Computed values

* Cs<sub>2</sub>NaGaBr<sub>6</sub> in Fm-3m, no. 225: DFT-r2SCAN lowest zone-center optical phonon frequency (negative if imaginary) 25.93 cm-1, direction-averaged optical dielectric constant 3.228, zero-frequency electronic refractive index (directional average) 1.797, birefringence (n<sub>e</sub> − n<sub>o</sub>) 0.000
* NbWTe4 in P2/m, monoclinic: r2SCAN+rVV10 bulk modulus 36 GPa
* ZrIrAuIn in F-43m: optB88-vdW lowest zone-center optical phonon frequency (negative if imaginary) 60.74 cm-1
* IrAu<sub>3</sub> in I4/mmm, no. 139: DFT-r2SCAN E<sub>form</sub> 0.39 eV per atom